Computed values

crystal & case & functional & remark & result \\
\hline
interstitial O in amorphous InGaZnO4 (cooled at 270 K/ps) & at a site where it rests at charge 0 as a peroxide ion, with O bonded to Ga at 1.95 Å, Zn at 2.02 Å, and O bonded to Zn at 1.95 Å, In at 2.15 Å, Fermi level at the conduction band minimum, against ½O2 & DFT (r2SCAN) & a learned potential made the glass; not checked against measurements, and a related check on crystals missed; one site in one model & defect formation energy, q = 0 0.56 eV; defect formation energy, q = -2 -1.18 eV \\
the gas-phase dissociation SnF3(NH2) → SnF3 + NH2 & - & ωB97M-V//ωB97X-D3(BJ) & not checked against measurements & ΔE_diss(0 K) 3.10 eV \\
supported Au_5 cluster on 1L HfS₂ (1T polytype) & lowest-energy isomer identified, without surface reaction & DFT (PBEsol) & the same calculation in r2SCAN+rVV10 missed its lab check & E/atom above the bulk metal 1.21 eV; average energy per atom needed to remove all atoms of the cluster from the surface to vacuum as free atoms 2.52 eV; energy cost of dividing into two surface-bound clusters with 3 and 2 atoms 1.55 eV \\
dissociation step *CCHCHCC(CHC)CHO → *CCHCCHO + *CCHCHC on the (101̄5) facet of Ru & - & harmonic transition-state theory on rev-vdW-DF2 & this method missed its lab check on barriers & log10 of the forward rate constant in s⁻¹ at 200 °C 7.6; log10 of the forward rate constant in s⁻¹ at 300 °C 8.6; log10 of the forward rate constant in s⁻¹ at 400 °C 9.3; common logarithm of the rate constant of the back reaction in s⁻¹ per site, at 300 °C and unit coverages 2.6 \\
amorphous Si3N4 with 4.3 NH2 and 4.3 NH per nm² & C atom (bonded to 3 H and C; one of 3 alike) of intact adsorbed AlEt3, coverage 0.86 per nm² & r2SCAN ΔSCF on r2SCAN+rVV10 geometries & its lab check passed, but had no case like this; one small patch, and a learned potential made the glass; the surface is metastable, as it has a lower form & EB(C 1s) (adsorbate-free surface E_vac = 0, calibrated to one experimental line) 288.14 eV \\
gas-phase reaction In(NEtMe)3 → In(NHMe)(NEtMe)2 + C2H4 & - & CCSD(T)//PBE0-D3(BJ) & not checked against measurements & Δ‡H at 298 K (one step) 253.7 kJ mol⁻¹ \\
Hf vacancy on Al-terminated D022 Al3Hf(112) & lowest-energy surface reconstruction found within the (1×1) cell & DFT (PBEsol) & the same calculation in r2SCAN missed its lab check on pure metals' adatoms; may not be converged with the cell's size & barrier height for migration along the [111̄] direction 4.65 eV \\
Hacac adsorbed on Co/Si-terminated CoSi(100) & Hacac: acetylacetone (enol) & detailed balance with unit sticking on rev-vdW-DF2 & this method missed its lab check on binding energies & log10 of the desorption rate constant in s⁻¹ at 200 °C 2.3; log10 of the desorption rate constant in s⁻¹ at 300 °C 5.2; log10 of the desorption rate constant in s⁻¹ at 400 °C 7.3 \\
wurtzite Al₀.₈₃₃Sc₀.₀₈₃Y₀.₀₈₃N, 180° domain wall, (101̄0) wall plane & zigzag-type IDB*, one random solid-solution snapshot, N = 216 sites & r2SCAN+rVV10 & - & a-axis lattice parameter (single domain) 3.201 Å; cell length c (monodomain) 5.046 Å \\
the gas-phase dissociation SnMe2(NH2)2 → SnMe2(NH2) + NH2 & - & r2SCAN-D4//ωB97X-D3(BJ) & not checked against measurements & ΔE_diss(0 K) 2.94 eV \\
bare C54-TiSi2(001) & reaction AcOH → OAc* + H* (by O-H scission, with further changes of bonds; AcOH = acetic acid), 1.57 nm² cell & RPBE//r2SCAN+rVV10 & r2SCAN+rVV10 missed its lab check on barriers; its electronic state is in doubt; other bonds change too; the slab has a lower form & transition-state energy referenced to the reactants at infinite separation -0.05 eV \\
vacuum-separated HfO₂ (111) slab containing 5 cation planes and constructed from the non-centrosymmetric orthorhombic structure (space group Pca2_1) & polar axis [001], NH occupying surface O sites at a coverage of 2 per 45 Å² on each face & PBEsol on r2SCAN+rVV10 geometries & not checked against measurements; includes the effect of the field from its faces' net charge & surface excess energy per unit area, averaged over the top and bottom surfaces and referenced to the crystal and free NH₃ and H₂O at 0 K 2.016 J m-2; E_form referenced to monoclinic P21/c bulk and free molecular NH₃ and H₂O at 0 K 625.3 meV per cation; reaction energy relative to the bare film per O replaced by NH, with NH₃ consumed and H₂O released (negative if favorable) 0.833 eV \\